First-principles data

| compound | symmetry | theory | ⟨dNN⟩ (Ni site, 8-fold coordination) [angstrom] |
|---|---|---|---|
| NiMn3Te4 | C2/m | DFT-PBE | 2.801 |